DFT results

At the DFT-PBEsol level, Au_6 on hydroxylated α-Al2O3(0001) (15.3 bridging OH nm⁻²) (most stable cluster geometry obtained, surface reaction not included) (remark: the same calculation in r2SCAN+rVV10 missed its lab check; a larger cell may hold a lower, longer shape) shows an island binding energy per atom with respect to well-separated adatoms (> 0 if bound) of 1.57 eV, a dissociation energy for loss of one atom as an isolated adatom of 2.36 eV, a ΔE per atom relative to bulk metal of 1.31 eV, an average binding energy per atom of the supported cluster, free-atom reference (positive = bound) of 2.42 eV, a binding energy relative to separate adsorbed clusters of 4 and 2 atoms (positive if bound) of 1.18 eV and a binding energy relative to separate adsorbed clusters of 3 and 3 atoms (positive if bound) of 2.79 eV.
At the ωB97X-D3(BJ) level, gaseous AlH2(vinyl)⁻ (doublet, anion of: dihydrido(vinyl)aluminium) shows a zero-point energy correction of 1.439 eV, a lowest harmonic frequency of 161 cm-1 and a highest ν_harm of 3147 cm-1.
At the rev-vdW-DF2 level, N2 on B/Mo(110) at an B precoverage of 23.2 atoms/nm² (simulation cell of 1.12 nm² in the surface plane) shows a shortest N–B bond length between adsorbate and surface of 1.48 Å, a shortest N–Mo bond length between adsorbate and surface of 2.20 Å and a d(N–N) in the adsorbate of 1.45 Å.
According to ωB97M-V/SMD//B3LYP-D4 with no outer waters and a literature proton hydration energy, the aqueous equilibrium [Bi(NH3)(H2O)7]³⁺ ⇌ [Bi(NH3)(OH)(H2O)5]²⁺ + H2O + H⁺ (remark: this method missed its lab check; the method's mean absolute error on like measurements is 4.1 log units) has an acidity constant pK_a at 25 °C of -3.0 and a standard reaction Gibbs energy at 25 °C of -17.1 kJ mol⁻¹.